Computed values

the 180° domain wall on (010) in polar orthorhombic (Pca21) HfO2, with the tetragonal pattern kept and the polar layers shifted by half a cell, strained across the polar axis by -1.5% along a and 0% along b / LDA on r2SCAN+rVV10 geometries (remark: not checked against measurements) / domain wall formation energy (DWE) 387.2 mJ/m² / E$_m$ of the whole wall for one step, with O retained in its cation tetrahedron 114.8 mJ/m²